Calculated properties

[DFT-PBEsol] Zr2CO (R-3m): incompressibility = 216 GPa
[DFT-PBEsol] Lu2CrO6 (I-42m), shear strain of +4.5% between the [110] and [001] directions (remark: without LO-TO splitting): top zone-centre optical mode = 967 cm⁻¹
[PBE0-1/3] sulfuric anhydride (SO3) (P2_1/c): computed E_g^dir = 9.323 eV
[vdW-DF-C09] In3GaP3Bi (Pmm2) (remark: doubtful: it includes the strain energy of another functional's geometry): formation energy = -0.1 eV/atom
[TASK] ordered Mg0.5Hg0.5O (Pmmn) (remark: doubtful: the gap is so narrow that the bands may be inverted): directionally averaged hole effective mass (harmonic mean) = 1.875 mₑ
[DFT (LDA)] KSnH (Ama2) (remark: without LO-TO splitting): top zone-centre optical mode = 1474 cm⁻¹
[GFN1-xTB (tight binding)] SnPbGe3Si3 (Pm), biaxially strained by +0.8% in the (001) plane: cell volume per atom = 27 A^3/atom
[PET-OMAD-S (machine-learned potential)] Be3HgS4 (P-43m): isotropic average of the lattice thermal conductivity tensor at room temperature = 10.36 W/m·K, mean phonon thermal conductivity κ_ph at room temperature, excluding phonon-isotope scattering = 10.53 W/m·K